We ran r2SCAN meta-GGA on the (103) surface of NdPd2As2 (I4/mmm) and found that its adsorption energy of H by r2SCAN is 0.15 eV, its adsorption energy of CO by r2SCAN is -0.731 eV and its adsorption energy of H less that of CO by r2SCAN is 0.89 eV.

We ran r2SCAN meta-GGA on the (0001) surface plane of trigonal NiVTe2 (P-3m1) (slab: large) and found that its adsorption energy of H by r2SCAN is -0.36 eV.

We ran r2SCAN meta-GGA on the (0001) surface of BiCuP2Te6 (R-3) (slab: large) and found that its adsorption energy of H by r2SCAN is 0.59 eV.

We ran r2SCAN meta-GGA on the (1 1 0) surface plane of cubic NiRhBe2 (Fm-3m) and found that its adsorption energy of H by r2SCAN is -0.69 eV, its adsorption energy of CO by r2SCAN is -2.015 eV and its adsorption energy of H less that of CO by r2SCAN is 1.33 eV.

When the (10-12) surface plane of hexagonal ScCrC2 (P6_3/mmc) is calculated with r2SCAN meta-GGA, the adsorption energy of H by r2SCAN is -1.25 eV.

When the (2 1 0) surface plane of orthorhombic TaNiGe (Pnma) is calculated with r2SCAN meta-GGA, the adsorption energy of H by r2SCAN is -0.85 eV, the adsorption energy of OH by r2SCAN is -1.489 eV and the adsorption energy of H less that of OH by r2SCAN is 0.64 eV.

When the (0001) surface plane of hexagonal ZrTa2B6 (P6/mmm) (slab: large) is calculated with r2SCAN meta-GGA, the adsorption energy of H by r2SCAN is -1.14 eV, the adsorption energy of OH by r2SCAN is -2.203 eV and the adsorption energy of H less that of OH by r2SCAN is 1.07 eV.

When the (0 0 1) surface plane of tetragonal Th3Pd12Hg (P4/mmm) is calculated with r2SCAN meta-GGA, the adsorption energy of H by r2SCAN is -0.369 eV, the adsorption energy of CO by r2SCAN is -1.24 eV and the adsorption energy of H less that of CO by r2SCAN is 0.87 eV.

We ran r2SCAN meta-GGA on the (10-11) surface plane of rhombohedral Hf4N3 (R3m) and found that its adsorption energy of H by r2SCAN is -1.51 eV, its adsorption energy of N by r2SCAN is -3.56 eV and its adsorption energy of H less that of N by r2SCAN is 2.054 eV.

When the (001) surface of Ba3IrO5 (Immm) is calculated with r2SCAN meta-GGA, the adsorption energy of H by r2SCAN is -0.46 eV.

We ran r2SCAN meta-GGA on the (111) surface of GdPb3 (Pm-3m) and found that its adsorption energy of H by r2SCAN is 0.36 eV, its adsorption energy of S by r2SCAN is -1.04 eV and its adsorption energy of H less that of S by r2SCAN is 1.40 eV.

When the (0 0 1) surface plane of orthorhombic NaTi2O4 (Pnma) is calculated with r2SCAN meta-GGA, the adsorption energy of H by r2SCAN is -0.19 eV.

When Ti4ZnGa11 (P4mm) is calculated with r2SCAN meta-GGA (remark: −0.41 eV on another face), the adsorption energy of H by r2SCAN is -0.09 eV.

We ran r2SCAN meta-GGA on L12 Zr3Al and found that its adsorption energy of H by r2SCAN is -1.16 eV.

We ran r2SCAN meta-GGA on the (11-20) surface of BaIrF6 (R-3) and found that its adsorption energy of H by r2SCAN is -0.697 eV.

We ran r2SCAN meta-GGA on the (2 1 0) surface plane of FeB-type zirconium monogermanide (slab: large) and found that its adsorption energy of H by r2SCAN is -0.106 eV.